Compound & Symmetry & Case & Method & Remark & Result \\
\hline
Pd6InSb & No. 187 & - & DFT (LDA) & doubtful: it includes the strain energy of another functional's geometry & enthalpy of formation -0.41 eV atom⁻¹ \\
LaYCu2Si2 & No. 164 & - & PET-MAD-S 1.6 (machine-learned potential) & - & bulk elastic modulus 82 GPa \\
Ir4Ga3Si & No. 123 & - & DFT-PBEsol & - & ρ 15.28 g/cm³; avg. NN distance rNN 2.579 Å; cell parameter a 2.873 Å; c 13.25 Å; ⟨d⟩ from the Si site to its 8 NNs 2.510 Å \\
Sc2ZnGeO6 & No. 146 & +5.4% shear deformation between [11-20] and [1-100] & DFT-r2SCAN & without LO-TO splitting & highest Γ-point phonon frequency 674 cm-1 \\